First-principles data

- PtS2 (space group P-3m1), on the lattice of NiS2: PBEsol density of states within about 0.2 eV of the Fermi level 0.119 states/eV per atom
- CoPt4Fe3 intermetallic (space group I4/mmm): SOGGA (remark: not the ground state; doubtful) formation energy -0.13 eV per atom
- SbNS2Cl6 (space group Immm): HSE06+D3 calculated smallest direct gap 3.042 eV
- MnFe3Co3Pt intermetallic (space group P4mm), -3% biaxial strain in the (001) plane, other dimensions held: PBEsol (remark: not the ground state) energy relative to the unstrained cell 29.87 meV/atom, mean in-plane stress, positive in tension -14.48 GPa